Computed values

formula & space group & case & functional & remark & result \\
\hline
monoclinic InGa$_{4}$Al$_{3}$As$_{8}$ & #6 & Sn replacing Al (Sn$_{\mathrm{Al}}$) (site 1 of 3), 1 in every 6 substituted & DFT (PBEsol) & doubtful & substitutional energy 1.40 eV \\
monoclinic TiPt$_{4}$Ni$_{3}$Si$_{8}$ & #6 & Co replacing Pt (Co$_{\mathrm{Pt}}$) (site 2 of 4), 1 in every 8 substituted & DFT (r2SCAN) & - & a-axis length 5.917 Å; lattice constant b 3.468 Å; lattice parameter c 10.80 Å; average distance from the dopant site to its 10 nearest neighbors 2.554 Å; relative change in volume per atom -1.623 % \\